Simulation summary

According to PBEsol, the Pb_Ga defect in alpha-GaN (charge state -1) has a distance from Pb to N (the 3 nearest N) of 2.27 Å, a stretching force constant between Pb and N (the 3 nearest N) of 7.6 eV/Å², a distance from Pb to N (the 4th nearest N) of 2.56 Å and a stretching force constant between Pb and N (the 4th nearest N) of 2.4 eV/Å².